Calculated properties

Task: estimate the r2SCAN with HSE06 band edges result for Al on Si's site in Ba5Si2N6 (P212121) (site 4a at 0.19 0.38 0.15).
Answer: unpaired-electron count n_unp at a net charge of +2 1, unpaired-electron count n_unp at a net charge of +1 0.00, unpaired-electron count n_unp at a net charge of 0 1 and unpaired-electron count n_unp at a net charge of -1 0.00

Task: estimate the HSE06 hybrid DFT result for a vacancy–H defect pair (v_Al–H_i) in rhombohedral perovskite LaAlO3.
Answer: pair binding energy (v_Al (q = -3) + H_i (q = +1) → (v_Al-H_i) (q = -2), > 0 is attractive) 2.22 eV